DFT results

## Ru(CH2CHCHCH2)(PhEt) adsorbed on Ru(0001) precovered with 7.5 NH per nm², 1.59 nm² cell, PhEt: ethylbenzene
rev-vdW-DF2 results
remark: an adsorbate's ring lies on the surface, and has nearly left its metal; the layer has a lower arrangement that the search missed
adsorption-induced work function change: -0.03 eV

## bis(ethylcyclopentadienyl)ruthenium(II) on the clean Ti(0001) surface, molecular adsorption, coverage 0.84 nm⁻²
r2SCAN+rVV10 results
remark: partly dissociated, with a bond stretched by over 18%; may include a change of the slab's magnetic state; the slab's magnetism is unchecked; the slab's magnetism is probably much exaggerated; at best metastable, as a reacted form is lower in r2SCAN+rVV10
work function change upon adsorption: -0.92 eV

## CO2 adsorbed on bare Al(111), coverage 0.91 per nm², intact
r2SCAN+rVV10 results
remark: at best metastable, as a reacted form is lower in r2SCAN+rVV10
work function change upon adsorption: 0.29 eV

## MoO2(acac)2 adsorbed on Mo(321), acac: acetylacetonate
rev-vdW-DF2 results
remark: some starts fell apart, so it may be short-lived
work function change upon adsorption at one adsorbate per 1.67 nm²: -0.65 eV